Compound; Case; Method; Remark; Result
α-cristobalite SiO2(101) with 4.9 single silanols per nm²; reaction O-H* + Si2H6 → O-SiH3* + SiH4 (first ligand exchange), 1.63 nm² cell; transition-state theory on r²SCAN+rVV10; "this method missed its lab check on barriers; a lower path may exist"; "log₁₀ of the first-order rate constant for reaction from the adsorbed state, in s⁻¹, at 300 °C -3.1; log₁₀ of the first-order rate constant for reaction from the adsorbed state, in s⁻¹, at 400 °C -1.0"
otherwise Cl-covered Si(001)-2×1; reaction H2O(g) → OH* + H* (dissociative adsorption) at the two atoms of one dimer (bare Si and bare Si), 2.36 nm² cell; transition-state theory on HSE06-D3(BJ)//r²SCAN+rVV10 with a ωB97M-V cluster correction; r2SCAN+rVV10 missed its lab check on barriers; "log10 of the first-order rate constant in s⁻¹ for barrier crossing from the adsorbed state at 400 °C 9.3; log10 of the first-order rate constant in s⁻¹ for barrier crossing from the adsorbed state at 600 °C 10.1; log10 of the first-order rate constant in s⁻¹ for barrier crossing from the adsorbed state at 800 °C 10.7; log10 of the first-order rate constant in s⁻¹ for barrier crossing from the adsorbed state at 1000 °C 11.0"
otherwise H-covered Si(001)-2×1; "reaction SiH4(g) → SiH3* + H* (dissociative adsorption; SiH3 goes to the Ge atom and H to the Si atom) at the two atoms of one dimer (bare Si and bare Ge), 2.36 nm² cell"; transition-state theory on ωB97M-V//r²SCAN+rVV10; r2SCAN+rVV10 missed its lab check on barriers; "log₁₀ of the first-order rate constant for reaction from the adsorbed state, in s⁻¹, at 800 °C 10.2; log₁₀ of the first-order rate constant for reaction from the adsorbed state, in s⁻¹, at 1000 °C 10.5"
hydrogen-passivated (2×1) reconstruction of the germanium (001) surface, outside the reaction site; "reaction GeH3* + H* → GeH2* + H2(g) (elimination from an adsorbed fragment; the group's H leaves with the other site's H) at the two atoms of one dimer (Ge-GeH3 and Ge-H), cell cross-section 2.56 nm² parallel to the surface"; transition-state theory on r²SCAN+rVV10; "not checked against measurements; a lower path may exist; may be too high, as the path was followed without spin"; "log10(k/s⁻¹) at 300 °C -4.0; log10(k/s⁻¹) at 400 °C -1.3; log10(k/s⁻¹) at 500 °C 0.8"
clean Si(001)-2×1 with a single C atom at the nearest non-bonded equivalent surface site; reaction SiH3CH3(g) → SiH2CH3* + H* (dissociative adsorption) at the two atoms of one dimer (bare Si and bare Si), cell cross-section 2.36 nm² parallel to the surface; transition-state theory on HSE06-D3(BJ)//r²SCAN+rVV10; r2SCAN+rVV10 missed its lab check on barriers; "log₁₀ of the first-order rate constant for reaction from the adsorbed state, in s⁻¹, at 800 °C 11.0; log₁₀ of the first-order rate constant for reaction from the adsorbed state, in s⁻¹, at 1000 °C 11.2"
beta-Si3N4 (0001) surface, 6.0 NH2/nm² + 6.0 NH/nm²; "reaction N-HfCl3* + N2H4 → N-HfCl2(NHNH2)* + HCl (co-reactant's ligand exchange; following N-H* + HfCl4 → N-HfCl3* + HCl; the grafted Hf is bonded to one N and three NH2 of the surface), cell cross-section 1.50 nm² parallel to the surface"; transition-state theory on HSE06-D3(BJ)//r²SCAN+rVV10; "r2SCAN+rVV10 missed its lab check on barriers; a higher saddle may lie on the way; the products lie above the transition state"; "common logarithm of the rate constant in s⁻¹ for going from an intermediate over the barrier at 300 °C 3.3; common logarithm of the rate constant in s⁻¹ for going from an intermediate over the barrier at 400 °C 4.7"